| Crystal | Symmetry | Case | Method | Remark | Result |
|---|---|---|---|---|---|
| monoclinic AgAu | No. 6 | - | RPBE | - | cell volume per atom 18.7 Å³ per atom |
| monoclinic In₂Sc₅N₇ | No. 12 | C2/m-ordered, unlike-pair fraction 38% | PBE | - | cell parameter a 10.65 Å; lattice constant b 3.242 Å; c 9.713 Å; calculated density 5.496 g/cm³; average nearest-neighbor distance ⟨d_NN⟩ 2.238 Å; β angle of the conventional unit cell 95.70 ° |
| orthorhombic ordered Hf₀.₂₅Ti₀.₇₅Si | No. 47 | - | PBEsol | - | cell volume per atom 14.9 Å³ per atom |
| ilmenite-type LiAsO3 | R-3 | +0.8% biaxial strain in the (0001) plane | PBEsol | without LO-TO splitting | maximum zone-center phonon frequency (no LO-TO splitting) 706 1/cm |